Calculated properties

ωB97M-V//ωB97X-D3(BJ) gives the gas-phase protolysis SiH(N(CH3)2)3 + HBr → SiBr(N(CH3)2)3 + H2 a κ_Eck at 100 °C for the highest-lying TS of 1.1, a κ_Eck at 200 °C for the highest-lying TS of 1.1, a κ_Eck at 300 °C for the highest-lying TS of 1.1 and a κ_Eck at 400 °C for the highest-lying TS of 1.
ωB97M-V//ωB97X-D3(BJ) predicts that the gas-phase oxygen transfer Ir(Me-amd)(CO) + N2O → IrO(Me-amd)(CO) + N2 (Me-amd: N,N'-dimethylacetamidinate) has an Eckart tunneling correction factor for the highest transition state on the singlet pathway at 100 °C of 1, an Eckart tunneling correction factor for the highest transition state on the singlet pathway at 200 °C of 1, an Eckart tunneling correction factor for the highest transition state on the singlet pathway at 300 °C of 1 and an Eckart tunneling correction factor for the highest transition state on the singlet pathway at 400 °C of 1.
ωB97M-V//ωB97X-D3(BJ) predicts that the gas-phase reaction MoCp2 + Si(OH)(OSiH3)3 → MoH(OSi(OSiH3)3)Cp2 (second reactant: a molecular model of a lone silanol; surface modeled: silica) has an Eckart tunneling correction factor for the highest transition state on the singlet pathway at 100 °C of 2.8, an Eckart tunneling correction factor for the highest transition state on the singlet pathway at 200 °C of 1.9, an Eckart tunneling correction factor for the highest transition state on the singlet pathway at 300 °C of 1.5 and an Eckart tunneling correction factor for the highest transition state on the singlet pathway at 400 °C of 1.4.
ωB97M-V//ωB97X-D3(BJ) predicts that the oxidative addition reaction IrCl₃ + Si₂H₆ → Ir(SiH₃)₂Cl₃ in the gas phase has an Eckart tunnelling factor for the highest-energy transition state of the triplet pathway at 100 °C of 1, an Eckart tunnelling factor for the highest-energy transition state of the triplet pathway at 200 °C of 1, an Eckart tunnelling factor for the highest-energy transition state of the triplet pathway at 300 °C of 1 and an Eckart tunnelling factor for the highest-energy transition state of the triplet pathway at 400 °C of 1.
ωB97M-V//ωB97X-D3(BJ) predicts that the gas-phase ligand exchange Ru(acac)3 + BH3 → RuH(acac)2 + BH2OC(CH3)(CHC(CH3)(O)) (acac: acetylacetonate) has a κ_Eck at 100 °C for the highest-lying TS of 1, a κ_Eck at 200 °C for the highest-lying TS of 1, a κ_Eck at 300 °C for the highest-lying TS of 1 and a κ_Eck at 400 °C for the highest-lying TS of 1.
ωB97M-V//ωB97X-D3(BJ) gives the gas-phase protolysis TaH3Cp2 + N2H4 → TaH3(NH2NH)Cp + CpH a κ_Eck at 100 °C for the highest-lying TS of 2.2, a κ_Eck at 200 °C for the highest-lying TS of 1.6, a κ_Eck at 300 °C for the highest-lying TS of 1.4 and a κ_Eck at 400 °C for the highest-lying TS of 1.3.
ωB97M-V//ωB97X-D3(BJ) predicts that the gas-phase formation of Ti(CH₃CH₂O)I₃ and HI from TiI₄ and CH₃CH₂OH by protonolysis has a κ_Eck at 100 °C for the highest-lying TS of 1.7, a κ_Eck at 200 °C for the highest-lying TS of 1.4, a κ_Eck at 300 °C for the highest-lying TS of 1.3 and a κ_Eck at 400 °C for the highest-lying TS of 1.2.
ωB97M-V//ωB97X-D3(BJ) predicts that the gas-phase formation of Ru(HCOO)F₄ and HF from RuF₅ and HCOOH by protonolysis has a κ_Eck at 100 °C for the highest-lying TS of 1, a κ_Eck at 200 °C for the highest-lying TS of 1, a κ_Eck at 300 °C for the highest-lying TS of 1 and a κ_Eck at 400 °C for the highest-lying TS of 1.
ωB97M-V//ωB97X-D3(BJ) gives the gas-phase ligand exchange SiH₂(CH₃)₂ + SiH₄ → SiH₃CH₃ + SiH₃CH₃ a κ_Eck at 100 °C for the highest-lying TS of 1.2, a κ_Eck at 200 °C for the highest-lying TS of 1.1, a κ_Eck at 300 °C for the highest-lying TS of 1.1 and a κ_Eck at 400 °C for the highest-lying TS of 1.1.
ωB97M-V//ωB97X-D3(BJ) gives the gas-phase protolysis Ru(Me-amd)2(CO)2 + N2H4 → Ru(Me-amd)(NH2NH)(CO)2 + HMe-amd (HMe-amd: N,N'-dimethylacetamidine, Me-amd: N,N'-dimethylacetamidinate) a κ_Eck at 100 °C for the highest-lying TS of 1, a κ_Eck at 200 °C for the highest-lying TS of 1, a κ_Eck at 300 °C for the highest-lying TS of 1 and a κ_Eck at 400 °C for the highest-lying TS of 1.
ωB97M-V//ωB97X-D3(BJ) predicts that the gas-phase protolysis AlCl3 + HBr → AlBrCl2 + HCl has a κ_Eck at 100 °C for the highest-lying TS of 1, a κ_Eck at 200 °C for the highest-lying TS of 1, a κ_Eck at 300 °C for the highest-lying TS of 1 and a κ_Eck at 400 °C for the highest-lying TS of 1.
ωB97M-V//ωB97X-D3(BJ) predicts that the gas-phase formation of GeCl₃OC(CH₃)(O) and HCl from GeCl₄ and CH₃C(O)OH by protonolysis has a κ_Eck at 100 °C for the highest-lying TS of 1.2, a κ_Eck at 200 °C for the highest-lying TS of 1.1, a κ_Eck at 300 °C for the highest-lying TS of 1.1 and a κ_Eck at 400 °C for the highest-lying TS of 1.1.
ωB97M-V//ωB97X-D3(BJ) gives the gas-phase oxidative addition IrCp + NH3 → IrH(NH2)Cp an Eckart tunnelling factor for the highest-energy transition state of the triplet pathway at 100 °C of 1, an Eckart tunnelling factor for the highest-energy transition state of the triplet pathway at 200 °C of 1, an Eckart tunnelling factor for the highest-energy transition state of the triplet pathway at 300 °C of 1 and an Eckart tunnelling factor for the highest-energy transition state of the triplet pathway at 400 °C of 1.
ωB97M-V//ωB97X-D3(BJ) gives the gas-phase silylation SiH2I2 + Si2Cl6 → SiHI2SiCl3 + SiHCl3 a κ_Eck at 100 °C for the highest-lying TS of 1, a κ_Eck at 200 °C for the highest-lying TS of 1, a κ_Eck at 300 °C for the highest-lying TS of 1 and a κ_Eck at 400 °C for the highest-lying TS of 1.
ωB97M-V//ωB97X-D3(BJ) gives the gas-phase silylation TaH3Cp2 + SiH4 → TaH3(SiH3)Cp + CpH a κ_Eck at 100 °C for the highest-lying TS of 1, a κ_Eck at 200 °C for the highest-lying TS of 1, a κ_Eck at 300 °C for the highest-lying TS of 1 and a κ_Eck at 400 °C for the highest-lying TS of 1.
ωB97M-V//ωB97X-D3(BJ) predicts that the gas-phase formation of SiH(CH₃)₃ and GeH₃CH₃ from Si(CH₃)₄ and GeH₄ via ligand exchange has a κ_Eck at 100 °C for the highest-lying TS of 1.1, a κ_Eck at 200 °C for the highest-lying TS of 1.1, a κ_Eck at 300 °C for the highest-lying TS of 1.1 and a κ_Eck at 400 °C for the highest-lying TS of 1.
ωB97M-V//ωB97X-D3(BJ) predicts that the gas-phase ligand exchange between Ti(N(CH₃)₂)4 and SiH₂Cl₂ yielding TiH(N(CH₃)₂)3 and SiHCl₂N(CH₃)₂ has a κ_Eck at 100 °C for the highest-lying TS of 1, a κ_Eck at 200 °C for the highest-lying TS of 1, a κ_Eck at 300 °C for the highest-lying TS of 1 and a κ_Eck at 400 °C for the highest-lying TS of 1.
ωB97M-V//ωB97X-D3(BJ) predicts that the gas-phase oxidative addition TaHCp2 + CH3OH → TaH2(CH3O)Cp2 has an Eckart tunneling correction factor for the highest transition state on the singlet pathway at 100 °C of 2, an Eckart tunneling correction factor for the highest transition state on the singlet pathway at 200 °C of 1.6, an Eckart tunneling correction factor for the highest transition state on the singlet pathway at 300 °C of 1.4 and an Eckart tunneling correction factor for the highest transition state on the singlet pathway at 400 °C of 1.3.
ωB97M-V//ωB97X-D3(BJ) gives the oxidative addition reaction MoBr₄ + CH₄ → MoH(CH₃)Br₄ in the gas phase an Eckart tunneling correction factor for the highest transition state on the singlet pathway at 100 °C of 1, an Eckart tunneling correction factor for the highest transition state on the singlet pathway at 200 °C of 1, an Eckart tunneling correction factor for the highest transition state on the singlet pathway at 300 °C of 1 and an Eckart tunneling correction factor for the highest transition state on the singlet pathway at 400 °C of 1.
ωB97M-V//ωB97X-D3(BJ) predicts that the gas-phase protolysis Al(C2H5)2(CH3O) + CH3OH → Al(C2H5)(CH3O)2 + C2H6 has a κ_Eck at 100 °C for the highest-lying TS of 1, a κ_Eck at 200 °C for the highest-lying TS of 1, a κ_Eck at 300 °C for the highest-lying TS of 1 and a κ_Eck at 400 °C for the highest-lying TS of 1.
ωB97M-V//ωB97X-D3(BJ) predicts that the protolysis of Ir(acac)(cod) by HCOOH in the gas phase, giving Ir(HCOO)(cod) and Hacac (Hacac: acetylacetone (enol), acac: acetylacetonate, cod: 1,5-cyclooctadiene) has a κ_Eck at 100 °C for the highest-lying TS of 1, a κ_Eck at 200 °C for the highest-lying TS of 1, a κ_Eck at 300 °C for the highest-lying TS of 1 and a κ_Eck at 400 °C for the highest-lying TS of 1.
ωB97M-V//ωB97X-D3(BJ) gives the gas-phase oxidative addition MoHCp(CO)2 + CH3OH → MoH2(CH3O)Cp(CO)2 a κ_Eck at 100 °C for the highest-lying TS of 2.2, a κ_Eck at 200 °C for the highest-lying TS of 1.7, a κ_Eck at 300 °C for the highest-lying TS of 1.4 and a κ_Eck at 400 °C for the highest-lying TS of 1.3.
ωB97M-V//ωB97X-D3(BJ) gives the oxidative addition reaction MoI₄ + CH₃OH → MoH(CH₃O)I₄ in the gas phase (remark: spin-contaminated) an Eckart tunneling correction factor for the highest transition state on the singlet pathway at 100 °C of 1.6, an Eckart tunneling correction factor for the highest transition state on the singlet pathway at 200 °C of 1.3, an Eckart tunneling correction factor for the highest transition state on the singlet pathway at 300 °C of 1.2 and an Eckart tunneling correction factor for the highest transition state on the singlet pathway at 400 °C of 1.2.
ωB97M-V//ωB97X-D3(BJ) gives the gas-phase oxidative addition Ir(hfac)(CO) + H2O → IrH(hfac)(OH)(CO) (hfac: hexafluoroacetylacetonate) a κ_Eck at 100 °C for the highest-lying TS of 1, a κ_Eck at 200 °C for the highest-lying TS of 1, a κ_Eck at 300 °C for the highest-lying TS of 1 and a κ_Eck at 400 °C for the highest-lying TS of 1.